Q: What does rev-vdW-DF2 give for rutile cobalt(II) fluoride (remark: open d shells are described poorly without a U)?
A: The shortest Co-Co distance is 3.200 Å, the shortest Co-F distance is 2.005 Å and the shortest F-F distance is 2.614 Å.

Q: What does r2SCAN give for the Σ13 (510)[001] symmetric tilt grain boundary in fluorite CoSi2?
A: The shortest Co-Co distance is 2.51 Å, the shortest Co-Si distance is 2.20 Å and the shortest Si-Si distance is 2.35 Å.